First-principles data

ZrO2:Er (Pca2₁, 6.25% cation-site substitution, 1.56% of O sites vacant for charge balance), (111) film, equibiaxial strain 0%, one SQS realization, cell contents Zr30Er2O63 by r²SCAN+rVV10 (remark: not checked against measurements) => ⟨ε^S⟩, static relative permittivity 25.2, clamped out-of-plane dielectric constant of the film (static) 24.9, ε∞ (mean) 4.98, clamped static relative permittivity along a (long axis) 21.1, low-frequency dielectric constant along [010], clamped cell 26.4, static dielectric constant along the polar c axis at fixed strain 28.2
SiO* dissociation to O* and Si* on the Ru(10-15) surface by harmonic transition-state theory on rev-vdW-DF2 (remark: this method missed its lab check on barriers; the saddle has no imaginary mode on a rigid slab) => log10 of the forward rate coefficient in s⁻¹ at 200 °C 1.5, log10 of the forward rate coefficient in s⁻¹ at 300 °C 3.5, log10 of the forward rate coefficient in s⁻¹ at 400 °C 4.9, log10 of the backward rate constant in site⁻¹ s⁻¹ at 300 °C and unit coverages 1.6, log10 of the reaction probability per gas-surface collision at 300 °C 0.0
quartz (silica) (No. 154), carbon–magnesium complex (CSi–MgSi), charge -1, spin 1/2, about C1 symmetry, nucleus: Mg with 4 O at 1.87 to 2.00 Å, part of the defect, 3.67 Å from the atom with the most spin by HSE06 (remark: the isotropic part lacks core polarization) => ²⁵Mg A-tensor eigenvalue closest to zero -0.13 MHz, ²⁵Mg A-tensor eigenvalue ranked second by absolute value 0.16 MHz, ²⁵Mg HFC principal component Aii (largest in magnitude) 0.17 MHz
NaSn5 (P-421m), r2SCAN structure by r²SCAN + Boltzmann transport with a constant mean free path (remark: not checked against measurements) => transverse orbital magnetoresistance Δρ/ρ at Bλ = 100 T nm (averaged over three axes) 3.4 %, transverse orbital magnetoresistance Δρ/ρ at Bλ = 1000 T nm (averaged over three axes) 140 %, three-axis-averaged longitudinal orbital magnetoresistance at Bλ = 100 T·nm 0.97 %, three-axis-averaged longitudinal orbital magnetoresistance at Bλ = 1000 T·nm 13 %
the aqueous cleavage of the Si-C bond of Si(OH)3-CH(SiH3)2 (a cluster model of SiC or SiCO) by HF, 3 further explicit waters, etchant at 1 mol/L, associative path by PBE0-D3(BJ)/SMD//B3LYP-D4 (remark: this method missed its lab check; the change with temperature is unreliable) => log10 of the reaction rate per bond in 1/s from the Eyring equation at 80 °C with 1 M etchant -7.8
palladium (No. 225), F interstitial at the 1/2⟨110⟩ edge dislocation, Burgers vector b = 1/2⟨110⟩, ξ = ⟨112⟩, glide on (111), linear defect density of 1 per 9.5 Å by PBEsol => distance between F and its closest neighboring atom in the bulk 2.04 Å, net charge on the fluorine atom from Löwdin population analysis, in the bulk -0.47 e
gaseous Ru(OH)2, name: dihydroxoruthenium by binary-encounter-Bethe (BEB) theory on Hartree-Fock orbitals with an ωB97M-V threshold (remark: not checked against measurements; Hartree-Fock's electronic state may differ from DFT's) => total ionization cross section at an incident electron energy of 10 eV 0.0534 Å², total ionization cross section at an incident electron energy of 12 eV 0.215 Å², total ionization cross section at an incident electron energy of 15 eV 0.989 Å², total ionization cross section at an incident electron energy of 20 eV 2.68 Å², total ionization cross section at an incident electron energy of 30 eV 5.24 Å², total ionization cross section at an incident electron energy of 50 eV 7.53 Å²
aqueous oxidation of the Si-Si bond of Si(OH)-Si under the dimer of a nine-atom cage cut from Si(100) and capped with H (a cluster model of silicon) by H2O2, 3 extra explicit H2O, [etchant] = 1 M, multistep oxidation pathway by B3LYP-D4/C-PCM (remark: this method missed its lab check) => ΔG at 25 °C from the lower to the upper of the two points defining the ωB97M-V barrier 91.0 kJ mol⁻¹
glassy InGaZnO4, Zn atom (bonded to 4 O; 2.75 Å from the defect) at interstitial H (charge -1; as a hydroxyl; nearest metals Ga at 2.4 Å, In at 2.6 Å, Ga at 2.7 Å, Zn at 2.8 Å and In at 3.3 Å) by LAK on r²SCAN geometries (remark: such values missed their lab check; a learned potential made the glass; it may ionize in a larger cell; metals trap two of the electrons, and in HSE06 such forms are almost never as stable as charge +1) => ⁶⁷Zn C_Q 23.0 MHz
tetragonal tungsten disilicide (No. 139), crystal structure from r2SCAN by r²SCAN + Boltzmann transport with a constant mean free path (remark: not checked against measurements) => transverse orbital magnetoresistance Δρ/ρ at Bλ = 100 T nm (averaged over three axes) 0.40 %, transverse orbital magnetoresistance Δρ/ρ at Bλ = 1000 T nm (averaged over three axes) 26 %, three-axis-averaged longitudinal orbital magnetoresistance at Bλ = 100 T·nm 0.011 %, three-axis-averaged longitudinal orbital magnetoresistance at Bλ = 1000 T·nm 0.51 %
hexafluorobutadiene adsorbed on β-Si3N4(0001) with 6.0 F and 6.0 NH per nm², molecular adsorption, coverage 0.67 nm⁻² by HSE06-D3//r²SCAN+rVV10 (remark: not checked against measurements) => E_ads (negative for stable adsorption) -0.41 eV
Si(001)-2×1 with all other surface sites capped by H, band of the Ge-H stretch of GeH bonded to three Si (one mode per cell) at the reacting site after the step Cl* + H* → HCl(g) (with one atom from each of two neighbouring top atoms that aren't dimerised (SiH-Cl and GeH-H); each site atom also has an outer H), lateral cell size 2.4 nm² by PBEsol (remark: not checked against measurements; the product may have lower forms; rough, from few k-points) => infrared band strength per cell, summed over the two in-plane axes 40 km/mol
dissociation of adsorbed Al(N(CH3)3) into Al* and N(CH3)3* on Cu(111) by RPBE//rev-vdW-DF2 => activation energy from the adsorbed reactant 0.84 eV
transition state for conversion of MoO2F2 and N2H4 into MoO2(NH2NH)F and HF by homogeneous vapor-phase protonolysis, singlet reaction channel by ωB97X-D3(BJ) => H···F separation in the nascent bond 1.13 Å, Mayer bond order of the forming H-F bond 0.53
the reaction Ni(EtCp)* + H* → Ni* + EtCpH* on Ni/Si-terminated NiSi(111), EtCpH: 1-ethylcyclopentadiene by RPBE//rev-vdW-DF2 (remark: the saddle is only one stage's, and another may be higher; DFT didn't follow the whole path) => ΔE‡ from the separately adsorbed reactants 2.01 eV
clean (110) facet of Mo, reaction Et2S2 → C2H5S* + C2H5S* (Et2S2 = diethyl disulfide), 1.12 nm² slab cell, gas phase at 10 Pa by transition-state theory on optB88-vdW//r²SCAN+rVV10 (remark: r2SCAN+rVV10 missed its lab check on sticking probabilities; an upper limit; no saddle was found) => log10(net TOF / s⁻¹) at 150 °C, without competing reactions 4.4, log10(net TOF / s⁻¹) at 250 °C, without competing reactions 4.3, log10(net TOF / s⁻¹) at 350 °C, without competing reactions 4.3, log10(net TOF / s⁻¹) at 450 °C, without competing reactions 4.2